Relaxed structures from a DFT study of the reaction O-SiH2(NHtBu)* + H2O → O-SiH2(OH)* + tBuNH2 (co-reactant's ligand exchange; following O-H* + SiH2(NHtBu)2 → O-SiH2(NHtBu)* + tBuNH2; the grafted Si is bonded to two O of the surface) on hydroxylated monoclinic HfO2(-111), with 2.3 terminal OH and 2.3 bridging OH per nm²

They can include metastable forms and reference structures, such as a clean host or a free molecule. Learned potentials proposed many of the starting structures, and made any amorphous part.

A slab (C4H25Hf36NO79Si), relaxed in r2SCAN+rVV10 with the first 45 atoms held:
146
Lattice="11.8704 0 0 -4.9449 11.0328 0 0 0 27.5" pbc="T T F"
H 5.751 0.775 6.004
H 0.148 4.439 6
H 6.411 8.122 6.001
O 6.536 0.742 6.556
O 0.933 4.409 6.553
O 7.196 8.091 6.554
H 7.313 2.317 6.789
H 1.708 5.995 6.787
H -3.897 9.674 6.787
O 7.827 3.063 7.194
O 2.221 6.74 7.193
O -3.384 10.418 7.194
O 10.59 0.437 7.717
O 4.985 4.115 7.717
O -0.62 7.793 7.717
O 4.18 0.523 7.891
O -1.425 4.201 7.891
O 4.84 7.878 7.891
O 1.743 1.992 8.309
Hf 9.5 2.307 8.263
O 8.008 5.67 8.308
Hf 3.895 5.984 8.263
O 2.403 9.348 8.307
Hf -1.71 9.662 8.263
Hf 6.26 0.164 8.485
O 8.253 0.694 8.528
Hf 3.756 2.563 8.468
Hf 0.655 3.841 8.484
O 2.648 4.372 8.528
Hf -1.849 6.241 8.467
Hf 6.92 7.519 8.484
O -2.957 8.05 8.527
Hf 4.416 9.918 8.467
Hf 0.508 0.409 8.787
Hf 6.774 4.087 8.787
Hf 1.168 7.764 8.787
O 5.817 2.116 9.188
O 0.213 5.793 9.187
O 6.478 9.47 9.187
O -0.556 2.245 9.378
O 5.71 5.923 9.378
O 0.104 9.6 9.378
O 8.502 3.201 9.728
O 2.897 6.879 9.728
O -2.708 10.556 9.728
O 3.692 2.764 10.429
O -1.903 6.453 10.44
O 4.363 10.118 10.429
O 6.608 0.143 10.781
O 1.01 3.831 10.794
O 7.285 7.503 10.806
O 0.207 0.294 10.939
O 6.469 3.987 10.94
O 0.866 7.656 10.946
Hf 5.493 1.974 11.281
Hf -0.123 5.664 11.311
Hf 6.158 9.327 11.289
Hf -0.268 2.277 11.539
O 4.222 0.41 11.615
O -1.381 4.083 11.595
Hf 5.996 5.967 11.575
O 4.882 7.77 11.597
Hf 0.389 9.633 11.576
O 9.632 1.675 11.674
Hf 8.51 3.493 11.745
O 4.017 5.365 11.686
Hf 2.912 7.182 11.747
O -1.584 9.027 11.698
Hf -2.69 10.841 11.748
Hf 8.359 0.122 11.965
Hf 2.753 3.802 11.973
Hf -2.823 7.451 12.022
O 1.774 1.781 12.348
O 2.43 9.156 12.348
O 8.038 5.47 12.36
O 7.227 1.954 12.479
O 1.636 5.645 12.522
O -3.975 9.303 12.52
O 4.541 2.998 12.816
O 5.207 10.336 12.841
O -1.059 6.617 12.886
O -0.267 2.562 13.572
O 5.992 6.257 13.606
O 0.369 9.894 13.604
O 8.814 3.482 13.887
O 3.231 7.234 13.943
O 8.035 0.023 14.048
O -2.389 10.879 13.956
O 2.392 3.662 14.066
O -3.154 7.345 14.133
Hf 1.489 1.686 14.483
Hf 7.717 5.353 14.481
Hf 2.103 9.057 14.488
O 5.615 1.404 14.747
Hf 7.598 1.934 14.796
Hf 4.511 3.227 14.763
Hf 2.03 5.625 14.766
Hf -3.674 9.307 14.761
Hf 5.134 10.609 14.792
O 0.226 0.118 14.94
O 0.043 5.039 14.896
Hf -1.103 6.791 14.932
O 6.248 8.772 14.862
Hf -1.272 3.44 15.04
O 6.522 3.771 14.981
O 0.933 7.432 14.995
Hf 4.978 7.175 15.149
Hf -0.595 10.915 15.117
O 4.093 5.184 15.273
O 9.668 1.578 15.434
O -1.45 8.897 15.398
O 3.266 1.74 15.548
O 9.495 5.24 15.523
O 3.898 9.129 15.553
O 0.412 2.633 16.118
O 6.737 6.369 16.103
O 1.129 10.067 16.101
H 1.639 10.807 16.52
H 0.894 3.313 16.608
H 7.253 7.038 16.583
O 7.324 1.355 16.732
O -3.511 8.895 16.73
O 2.015 5.423 16.856
H -1.37 10.526 16.951
Si -1.915 8.975 17.126
H 2.655 4.774 17.168
H 3.195 6.509 17.195
O 3.999 7.12 17.188
H -0.076 7.534 17.247
H 8.118 1.338 17.271
N -1.083 7.34 17.281
H 3.671 8.021 17.321
H -1.558 4.57 17.623
H 0.147 5.043 17.899
H 8.496 6.074 18.054
C -0.865 5.072 18.303
C -1.313 6.518 18.527
H -1.942 9.333 18.579
C -2.8 6.514 18.871
H -3.184 7.513 19.079
H -0.883 4.531 19.251
H 0.583 7.049 19.429
C -0.482 7.101 19.673
H 8.91 5.898 19.758
H -0.747 8.14 19.867
H -0.642 6.527 20.588

A slab (C4H25Hf36NO79Si), relaxed in r2SCAN+rVV10 with the first 45 atoms held:
146
Lattice="11.8704 0 0 -4.9449 11.0328 0 0 0 27.5" pbc="T T F"
H 5.751 0.775 6.004
H 0.148 4.439 6
H 6.411 8.122 6.001
O 6.536 0.742 6.556
O 0.933 4.409 6.553
O 7.196 8.091 6.554
H 7.313 2.317 6.789
H 1.708 5.995 6.787
H -3.897 9.674 6.787
O 7.827 3.063 7.194
O 2.221 6.74 7.193
O -3.384 10.418 7.194
O 10.59 0.437 7.717
O 4.985 4.115 7.717
O -0.62 7.793 7.717
O 4.18 0.523 7.891
O -1.425 4.201 7.891
O 4.84 7.878 7.891
O 1.743 1.992 8.309
Hf 9.5 2.307 8.263
O 8.008 5.67 8.308
Hf 3.895 5.984 8.263
O 2.403 9.348 8.307
Hf -1.71 9.662 8.263
Hf 6.26 0.164 8.485
O 8.253 0.694 8.528
Hf 3.756 2.563 8.468
Hf 0.655 3.841 8.484
O 2.648 4.372 8.528
Hf -1.849 6.241 8.467
Hf 6.92 7.519 8.484
O -2.957 8.05 8.527
Hf 4.416 9.918 8.467
Hf 0.508 0.409 8.787
Hf 6.774 4.087 8.787
Hf 1.168 7.764 8.787
O 5.817 2.116 9.188
O 0.213 5.793 9.187
O 6.478 9.47 9.187
O -0.556 2.245 9.378
O 5.71 5.923 9.378
O 0.104 9.6 9.378
O 8.502 3.201 9.728
O 2.897 6.879 9.728
O -2.708 10.556 9.728
O 3.697 2.77 10.436
O -1.902 6.454 10.438
O 4.365 10.131 10.432
O 6.607 0.15 10.794
O 1.016 3.827 10.797
O 7.286 7.507 10.792
O 0.206 0.296 10.942
O 6.473 3.983 10.94
O 0.866 7.657 10.947
Hf 5.477 1.989 11.313
Hf -0.116 5.66 11.312
Hf 6.155 9.328 11.288
Hf -0.264 2.283 11.539
Hf 6.001 5.966 11.535
O 4.218 0.411 11.622
O -1.383 4.085 11.586
O 4.878 7.774 11.578
Hf 0.391 9.637 11.572
O 9.63 1.672 11.679
Hf 8.517 3.491 11.742
O 4.027 5.367 11.691
Hf 2.903 7.177 11.745
O -1.585 9.033 11.693
Hf -2.695 10.846 11.749
Hf 8.358 0.114 11.975
Hf 2.776 3.795 12.001
Hf -2.819 7.458 12.012
O 2.433 9.159 12.347
O 1.767 1.79 12.356
O 8.038 5.472 12.353
O 7.236 1.949 12.501
O 1.634 5.632 12.519
O -3.979 9.301 12.513
O 4.542 2.987 12.868
O -1.064 6.63 12.88
O 5.196 10.324 12.859
O -0.286 2.565 13.572
O 6.013 6.316 13.557
O 0.377 9.886 13.603
O 8.828 3.494 13.882
O 3.205 7.227 13.901
O -2.4 10.871 13.937
O 8.029 0.002 14.088
O 2.426 3.679 14.093
O -3.154 7.353 14.135
Hf 1.469 1.694 14.488
Hf 7.735 5.366 14.467
Hf 2.107 9.035 14.491
Hf 7.597 1.958 14.748
O 5.616 1.417 14.772
O 0.007 5.048 14.844
Hf 2.001 5.62 14.793
Hf -3.665 9.323 14.753
Hf 5.126 10.585 14.815
O 0.211 0.128 14.944
Hf 4.489 3.265 14.896
O 6.515 3.81 14.878
Hf -1.115 6.797 14.928
O 6.266 8.787 14.851
Hf 4.993 7.172 15.026
O 0.922 7.434 15.018
Hf -1.265 3.438 15.058
Hf -0.601 10.925 15.087
O 9.63 1.568 15.446
O 4.083 5.31 15.367
O -1.449 8.91 15.395
O 3.231 1.696 15.533
O 9.481 5.246 15.536
O 3.91 9.027 15.567
O 0.429 2.68 16.105
O 6.688 6.387 16.098
O 1.129 10.064 16.101
H 0.96 3.412 16.502
H 7.218 7.074 16.537
H 1.628 10.749 16.578
O 1.848 4.99 16.732
O -3.507 8.927 16.729
O 7.254 1.686 16.789
H -1.333 10.545 16.94
H 5.933 2.551 17.138
O 5.033 3.011 17.11
Si -1.91 8.993 17.12
H 2.692 4.94 17.191
H 8.037 1.723 17.346
N -1.101 7.352 17.285
H -0.092 7.53 17.254
H 4.408 2.382 17.489
H -1.634 4.593 17.655
H 0.08 5.022 17.926
H 8.45 6.141 18.063
C -0.931 5.089 18.329
C -1.351 6.544 18.538
H -1.93 9.367 18.569
C -2.838 6.572 18.879
H -3.203 7.579 19.083
H -0.962 4.559 19.284
H 0.553 7.051 19.439
C -0.512 7.123 19.681
H 8.859 5.963 19.768
H -0.759 8.167 19.866
H -0.684 6.558 20.6

A slab (H14Hf36O79Si), relaxed in r2SCAN+rVV10 with the first 45 atoms held:
130
Lattice="11.8704 0 0 -4.9449 11.0328 0 0 0 27.5" pbc="T T F"
H 5.751 0.775 6.004
H 0.148 4.439 6
H 6.411 8.122 6.001
O 6.536 0.742 6.556
O 0.933 4.409 6.553
O 7.196 8.091 6.554
H 7.313 2.317 6.789
H 1.708 5.995 6.787
H -3.897 9.674 6.787
O 7.827 3.063 7.194
O 2.221 6.74 7.193
O -3.384 10.418 7.194
O 10.59 0.437 7.717
O 4.985 4.115 7.717
O -0.62 7.793 7.717
O 4.18 0.523 7.891
O -1.425 4.201 7.891
O 4.84 7.878 7.891
O 1.743 1.992 8.309
Hf 9.5 2.307 8.263
O 8.008 5.67 8.308
Hf 3.895 5.984 8.263
O 2.403 9.348 8.307
Hf -1.71 9.662 8.263
Hf 6.26 0.164 8.485
O 8.253 0.694 8.528
Hf 3.756 2.563 8.468
Hf 0.655 3.841 8.484
O 2.648 4.372 8.528
Hf -1.849 6.241 8.467
Hf 6.92 7.519 8.484
O -2.957 8.05 8.527
Hf 4.416 9.918 8.467
Hf 0.508 0.409 8.787
Hf 6.774 4.087 8.787
Hf 1.168 7.764 8.787
O 5.817 2.116 9.188
O 0.213 5.793 9.187
O 6.478 9.47 9.187
O -0.556 2.245 9.378
O 5.71 5.923 9.378
O 0.104 9.6 9.378
O 8.502 3.201 9.728
O 2.897 6.879 9.728
O -2.708 10.556 9.728
O 3.699 2.767 10.431
O -1.91 6.453 10.437
O 4.363 10.122 10.434
O 6.61 0.143 10.787
O 1.008 3.825 10.785
O 7.285 7.504 10.799
O 0.208 0.294 10.943
O 6.475 3.983 10.938
O 0.864 7.66 10.944
Hf 5.492 1.977 11.291
Hf -0.123 5.661 11.305
Hf 6.155 9.328 11.291
Hf -0.266 2.276 11.538
Hf 6.001 5.962 11.545
O 4.221 0.417 11.618
O -1.384 4.083 11.6
O 4.885 7.77 11.602
Hf 0.39 9.636 11.578
O 9.629 1.67 11.678
Hf 8.513 3.487 11.748
O 4.025 5.366 11.677
Hf 2.903 7.178 11.749
O -1.587 9.036 11.7
Hf -2.691 10.849 11.751
Hf 8.357 0.114 11.981
Hf 2.756 3.807 11.97
Hf -2.826 7.457 12.019
O 1.78 1.794 12.351
O 8.037 5.468 12.37
O 2.43 9.154 12.358
O 7.23 1.945 12.493
O 1.632 5.636 12.497
O -3.974 9.302 12.521
O 4.557 3.02 12.834
O -1.07 6.64 12.864
O 5.202 10.327 12.857
O -0.271 2.544 13.563
O 5.998 6.256 13.583
O 0.377 9.912 13.602
O 8.804 3.485 13.894
O 3.218 7.199 13.911
O -2.395 10.893 13.955
O 2.433 3.688 14.059
O 3.09 11.032 14.082
O -3.154 7.337 14.151
Hf 1.478 1.703 14.496
Hf 7.749 5.347 14.499
Hf 2.099 9.04 14.505
O 5.607 1.441 14.754
Hf 7.597 1.935 14.803
Hf 4.501 3.26 14.79
O 0.007 5.035 14.766
Hf 1.996 5.61 14.801
O 6.269 8.768 14.847
Hf -3.667 9.329 14.763
Hf 5.128 10.577 14.814
O 0.217 0.124 14.943
Hf -1.091 6.784 14.897
Hf -1.265 3.423 15.04
O 6.516 3.796 14.991
Hf 4.993 7.152 15.043
O 0.918 7.427 14.971
Hf -0.592 10.938 15.107
O 9.668 1.559 15.425
O 4.07 5.272 15.423
O -1.443 8.917 15.368
O 3.27 1.755 15.539
O 9.512 5.212 15.561
O 3.913 9.016 15.562
O 0.429 2.698 16.097
O 6.697 6.379 16.117
O 1.122 10.084 16.086
H 0.942 3.452 16.494
H 1.632 10.805 16.533
H 7.227 7.055 16.571
O 7.318 1.383 16.74
O 1.714 5.003 16.727
O -3.494 8.989 16.749
H -1.39 10.537 16.942
O -1.284 7.323 17.052
Si -1.885 8.969 17.069
H 8.103 1.36 17.294
H 2.501 4.961 17.277
H -1.309 6.799 17.856
H -1.676 9.114 18.539

A slab (H14Hf36O79Si), relaxed in r2SCAN+rVV10 with the first 45 atoms held:
130
Lattice="11.8704 0 0 -4.9449 11.0328 0 0 0 27.5" pbc="T T F"
H 5.751 0.775 6.004
H 0.148 4.439 6
H 6.411 8.122 6.001
O 6.536 0.742 6.556
O 0.933 4.409 6.553
O 7.196 8.091 6.554
H 7.313 2.317 6.789
H 1.708 5.995 6.787
H -3.897 9.674 6.787
O 7.827 3.063 7.194
O 2.221 6.74 7.193
O -3.384 10.418 7.194
O 10.59 0.437 7.717
O 4.985 4.115 7.717
O -0.62 7.793 7.717
O 4.18 0.523 7.891
O -1.425 4.201 7.891
O 4.84 7.878 7.891
O 1.743 1.992 8.309
Hf 9.5 2.307 8.263
O 8.008 5.67 8.308
Hf 3.895 5.984 8.263
O 2.403 9.348 8.307
Hf -1.71 9.662 8.263
Hf 6.26 0.164 8.485
O 8.253 0.694 8.528
Hf 3.756 2.563 8.468
Hf 0.655 3.841 8.484
O 2.648 4.372 8.528
Hf -1.849 6.241 8.467
Hf 6.92 7.519 8.484
O -2.957 8.05 8.527
Hf 4.416 9.918 8.467
Hf 0.508 0.409 8.787
Hf 6.774 4.087 8.787
Hf 1.168 7.764 8.787
O 5.817 2.116 9.188
O 0.213 5.793 9.187
O 6.478 9.47 9.187
O -0.556 2.245 9.378
O 5.71 5.923 9.378
O 0.104 9.6 9.378
O 8.502 3.201 9.728
O 2.897 6.879 9.728
O -2.708 10.556 9.728
O 3.699 2.774 10.432
O -1.909 6.453 10.435
O 4.364 10.126 10.433
O 6.61 0.146 10.787
O 1.011 3.822 10.786
O 7.285 7.504 10.798
O 0.21 0.295 10.943
O 6.474 3.984 10.939
O 0.863 7.661 10.945
Hf 5.49 1.98 11.292
Hf -0.118 5.658 11.302
Hf 6.153 9.328 11.291
Hf -0.265 2.276 11.538
Hf 6 5.964 11.546
O 4.22 0.416 11.612
O -1.382 4.08 11.596
O 4.883 7.77 11.593
Hf 0.392 9.637 11.578
O 9.631 1.671 11.68
Hf 8.513 3.487 11.747
O 4.026 5.368 11.687
Hf 2.901 7.179 11.75
O -1.585 9.032 11.704
Hf -2.689 10.846 11.75
Hf 8.358 0.116 11.981
Hf 2.755 3.81 11.981
Hf -2.828 7.455 12.015
O 1.784 1.791 12.353
O 8.038 5.467 12.368
O 2.431 9.157 12.355
O 7.23 1.947 12.493
O 1.631 5.637 12.496
O -3.974 9.301 12.521
O 4.549 3.013 12.839
O -1.075 6.624 12.859
O 5.203 10.327 12.857
O -0.263 2.548 13.566
O 6.014 6.283 13.578
O 0.382 9.924 13.6
O 8.815 3.485 13.891
O 3.219 7.215 13.914
O -2.389 10.886 13.955
O 8.04 0.003 14.083
O 2.417 3.685 14.079
O -3.146 7.342 14.148
Hf 1.49 1.695 14.489
Hf 7.748 5.349 14.496
Hf 2.104 9.046 14.503
O 5.616 1.439 14.764
Hf 7.602 1.937 14.806
Hf 4.503 3.259 14.795
O 0.014 5.036 14.807
Hf 2.018 5.626 14.817
O 6.272 8.772 14.85
Hf -3.667 9.327 14.761
Hf 5.131 10.578 14.814
O 0.222 0.125 14.943
Hf -1.09 6.786 14.883
O 0.908 7.437 14.938
Hf -1.265 3.427 15.035
O 6.525 3.796 14.98
Hf 4.995 7.152 15.048
Hf -0.585 10.939 15.112
O 4.098 5.254 15.349
O 9.678 1.564 15.43
O -1.419 8.911 15.379
O 3.271 1.747 15.538
O 9.508 5.212 15.561
O 3.918 9.023 15.562
O 0.439 2.687 16.114
O 6.702 6.379 16.116
O 1.125 10.082 16.092
H 0.977 3.378 16.544
H 1.637 10.8 16.539
H 7.228 7.06 16.566
O 7.331 1.383 16.742
O -3.489 8.968 16.745
O 1.863 5.324 16.793
H -1.412 10.539 16.94
O -1.301 7.288 17.056
Si -1.88 8.961 17.062
H 8.116 1.357 17.295
H 1.109 5.671 17.276
H -1.561 6.736 17.798
H -1.653 9.101 18.529

A slab (H14Hf36O79Si), relaxed in r2SCAN+rVV10 with the first 45 atoms held:
130
Lattice="11.8704 0 0 -4.9449 11.0328 0 0 0 27.5" pbc="T T F"
H 5.751 0.775 6.004
H 0.148 4.439 6
H 6.411 8.122 6.001
O 6.536 0.742 6.556
O 0.933 4.409 6.553
O 7.196 8.091 6.554
H 7.313 2.317 6.789
H 1.708 5.995 6.787
H -3.897 9.674 6.787
O 7.827 3.063 7.194
O 2.221 6.74 7.193
O -3.384 10.418 7.194
O 10.59 0.437 7.717
O 4.985 4.115 7.717
O -0.62 7.793 7.717
O 4.18 0.523 7.891
O -1.425 4.201 7.891
O 4.84 7.878 7.891
O 1.743 1.992 8.309
Hf 9.5 2.307 8.263
O 8.008 5.67 8.308
Hf 3.895 5.984 8.263
O 2.403 9.348 8.307
Hf -1.71 9.662 8.263
Hf 6.26 0.164 8.485
O 8.253 0.694 8.528
Hf 3.756 2.563 8.468
Hf 0.655 3.841 8.484
O 2.648 4.372 8.528
Hf -1.849 6.241 8.467
Hf 6.92 7.519 8.484
O -2.957 8.05 8.527
Hf 4.416 9.918 8.467
Hf 0.508 0.409 8.787
Hf 6.774 4.087 8.787
Hf 1.168 7.764 8.787
O 5.817 2.116 9.188
O 0.213 5.793 9.187
O 6.478 9.47 9.187
O -0.556 2.245 9.378
O 5.71 5.923 9.378
O 0.104 9.6 9.378
O 8.502 3.201 9.728
O 2.897 6.879 9.728
O -2.708 10.556 9.728
O 3.694 2.774 10.43
O -1.896 6.466 10.446
O 4.372 10.14 10.426
O 6.608 0.157 10.772
O 1.019 3.847 10.801
O 7.295 7.498 10.815
O 0.208 0.295 10.942
O 6.472 3.992 10.946
O 0.858 7.651 10.954
Hf 5.494 1.978 11.277
Hf -0.119 5.662 11.308
Hf 6.161 9.326 11.287
Hf -0.266 2.287 11.533
O -1.389 4.084 11.549
O 4.882 7.773 11.546
O 4.213 0.41 11.591
Hf 5.986 5.973 11.599
Hf 0.388 9.642 11.565
O 9.645 1.683 11.704
O 4.011 5.366 11.691
Hf 2.912 7.199 11.734
O -1.581 9.013 11.73
Hf 8.509 3.502 11.753
Hf -2.692 10.834 11.753
Hf 8.361 0.131 11.959
Hf 2.758 3.803 11.99
Hf -2.833 7.441 12.037
O 1.771 1.78 12.342
O 2.428 9.186 12.313
O 8.025 5.472 12.39
O 7.231 1.958 12.481
O -3.981 9.296 12.53
O 1.639 5.651 12.566
O 4.536 2.978 12.819
O 5.205 10.317 12.843
O -1.087 6.533 12.91
O -0.222 2.678 13.558
O 5.984 6.3 13.628
O 0.388 9.948 13.581
O 3.278 7.28 13.831
O 8.833 3.492 13.894
O -2.399 10.881 13.951
O 8.055 0.033 14.051
O 2.388 3.661 14.084
O -3.153 7.352 14.165
Hf 1.509 1.706 14.47
Hf 7.706 5.376 14.512
Hf 2.123 9.08 14.455
Hf 2.092 5.706 14.739
O 5.64 1.398 14.757
Hf 7.618 1.947 14.804
Hf 4.515 3.199 14.766
O 0.908 7.473 14.802
Hf -3.699 9.311 14.774
Hf 5.135 10.592 14.793
O 0.218 0.134 14.935
Hf -1.063 6.803 14.924
O 6.236 8.768 14.919
O 6.534 3.772 14.987
Hf -1.248 3.458 15.05
Hf -0.583 10.916 15.105
O 0.155 5.077 15.153
O 4.113 5.141 15.164
Hf 4.872 7.161 15.198
O 9.697 1.599 15.447
O -1.435 8.907 15.386
O 3.275 1.707 15.54
O -2.346 5.232 15.533
O 3.897 9.121 15.556
O 0.382 2.571 16.142
O 1.132 10.048 16.083
O 6.657 6.359 16.157
O 3.01 6.749 16.441
H 1.648 10.772 16.519
H 7.178 7.024 16.632
O 7.345 1.347 16.732
H 0.137 1.823 16.698
O -3.484 9.02 16.767
H 2.564 7.493 16.861
H -1.35 10.522 16.975
O -1.25 7.344 17.088
Si -1.878 8.986 17.091
H 8.131 1.327 17.282
H -1.338 6.817 17.886
H -1.706 9.114 18.571

A slab (H14Hf36O79Si), relaxed in r2SCAN+rVV10 with the first 45 atoms held:
130
Lattice="11.8704 0 0 -4.9449 11.0328 0 0 0 27.5" pbc="T T F"
H 5.751 0.775 6.004
H 0.148 4.439 6
H 6.411 8.122 6.001
O 6.536 0.742 6.556
O 0.933 4.409 6.553
O 7.196 8.091 6.554
H 7.313 2.317 6.789
H 1.708 5.995 6.787
H -3.897 9.674 6.787
O 7.827 3.063 7.194
O 2.221 6.74 7.193
O -3.384 10.418 7.194
O 10.59 0.437 7.717
O 4.985 4.115 7.717
O -0.62 7.793 7.717
O 4.18 0.523 7.891
O -1.425 4.201 7.891
O 4.84 7.878 7.891
O 1.743 1.992 8.309
Hf 9.5 2.307 8.263
O 8.008 5.67 8.308
Hf 3.895 5.984 8.263
O 2.403 9.348 8.307
Hf -1.71 9.662 8.263
Hf 6.26 0.164 8.485
O 8.253 0.694 8.528
Hf 3.756 2.563 8.468
Hf 0.655 3.841 8.484
O 2.648 4.372 8.528
Hf -1.849 6.241 8.467
Hf 6.92 7.519 8.484
O -2.957 8.05 8.527
Hf 4.416 9.918 8.467
Hf 0.508 0.409 8.787
Hf 6.774 4.087 8.787
Hf 1.168 7.764 8.787
O 5.817 2.116 9.188
O 0.213 5.793 9.187
O 6.478 9.47 9.187
O -0.556 2.245 9.378
O 5.71 5.923 9.378
O 0.104 9.6 9.378
O 8.502 3.201 9.728
O 2.897 6.879 9.728
O -2.708 10.556 9.728
O 3.699 2.775 10.433
O -1.909 6.452 10.439
O 4.365 10.12 10.436
O 6.614 0.146 10.782
O 1.004 3.832 10.787
O 7.283 7.507 10.799
O 0.208 0.294 10.944
O 6.471 3.979 10.939
O 0.864 7.656 10.942
Hf 5.489 1.979 11.294
Hf -0.126 5.664 11.313
Hf 6.156 9.328 11.297
Hf -0.266 2.28 11.541
Hf 6.001 5.959 11.546
Hf 0.393 9.633 11.545
O 4.219 0.418 11.599
O -1.385 4.086 11.612
O 4.886 7.77 11.612
O 9.627 1.673 11.675
Hf 8.51 3.488 11.75
O 4.022 5.363 11.68
O -1.585 9.04 11.695
Hf -2.696 10.857 11.749
Hf 2.905 7.172 11.752
Hf 8.361 0.114 11.984
Hf 2.751 3.803 11.982
Hf -2.828 7.459 12.017
O 1.77 1.807 12.343
O 8.033 5.466 12.363
O 2.435 9.148 12.353
O 7.231 1.943 12.495
O 1.629 5.632 12.51
O -3.97 9.3 12.534
O 4.546 3.011 12.845
O -1.07 6.657 12.875
O 5.216 10.346 12.858
O -0.276 2.536 13.572
O 5.987 6.231 13.579
O 0.411 9.946 13.562
O 8.797 3.494 13.901
O 3.204 7.205 13.921
O -2.417 10.924 13.907
O 2.422 3.67 14.085
O -3.185 7.318 14.134
O 3.094 11.021 14.084
Hf 1.472 1.698 14.506
Hf 7.738 5.34 14.504
Hf 2.125 9.044 14.506
O 5.6 1.416 14.734
Hf 7.59 1.926 14.801
Hf 4.492 3.226 14.808
O -0.015 5.072 14.787
Hf 1.976 5.614 14.808
O 6.27 8.754 14.815
Hf -3.614 9.308 14.765
Hf 5.154 10.568 14.819
Hf -1.12 6.877 14.904
O 0.248 0.1 15.014
Hf -1.268 3.45 15.037
O 6.504 3.779 15.004
Hf 5 7.145 15.038
O 0.901 7.46 14.974
Hf -0.593 10.857 15.023
O -1.531 8.977 15.28
O 9.667 1.563 15.421
O 4.058 5.257 15.414
O 3.267 1.682 15.571
O 9.499 5.245 15.573
O 3.917 9.023 15.571
O 0.418 2.713 16.104
O 6.681 6.374 16.115
O 1.069 10.08 16.09
H 0.931 3.465 16.5
H 7.201 7.105 16.508
H 1.584 10.822 16.504
O 7.303 1.344 16.731
O 1.703 5.029 16.742
O -3.673 8.729 16.757
O -1.378 7.245 17.162
H 8.091 1.301 17.278
H 2.499 4.986 17.278
H -1.481 6.449 17.694
Si -2.354 8.549 17.666
H -1.516 9.765 17.796
H -2.756 8.108 19.027
